Simulation summary

Within DD-r2SCANH with spin-orbit coupling, Be2 Se1 Te1 (space group I-42d) is found to have an energy by which the lowest direct gap exceeds the band gap with the DD-r2SCANH functional of 0.00 eV.
Within DD-r2SCANH with spin-orbit coupling, Na3Zn2Al3S8 (space group P-4) is found to have an energy by which the lowest direct gap exceeds the band gap with the DD-r2SCANH functional of 0.08 eV.
B4C (space group Cm) was studied in DD-r2SCANH, where its energy by which the lowest direct gap exceeds the band gap with the DD-r2SCANH functional equals 0.31 eV.
Li4TeO5 (space group I4/m) was studied in DD-r2SCANH with spin-orbit coupling, where its energy by which the lowest direct gap exceeds the band gap with the DD-r2SCANH functional equals 0.32 eV.
cubic boron nitride was studied in DD-r2SCANH, where its energy by which the lowest direct gap exceeds the band gap with the DD-r2SCANH functional equals 4.89 eV.